First-principles data

hexagonal titanium dioxide (space group P6222, No. 180); DFT-PBEsol; mean electronic relative permittivity: 3.663; long-wavelength refractive index (mean over directions): 1.914; birefringence (extraordinary less ordinary index): 0.036; vs observed: TiO2 (phase not stated): refractive index = 2.6 (at 1060 nm, 298 K); TiO2 (rutile, P42/mnm): electronic permittivity = 7 (single crystal, direction not clearly stated), size of the birefringence = 0.287 (mean value)